Adsorbed H* on the (111) facet of Ir (space group Fm-3m, no. 225) (unreconstructed, with the B step (close-packed, with a triangular microfacet), on the vicinal (332) surface with terraces 12.5 Å wide, one H per 8.1 Å of step, with H in the terrace's middle, in an fcc hollow, bonded to 3 Ir of the terrace) was studied in PBEsol (remark: converged only to about 0.04 eV), where its change in work function (Φ − Φ_clean) equals -0.03 eV.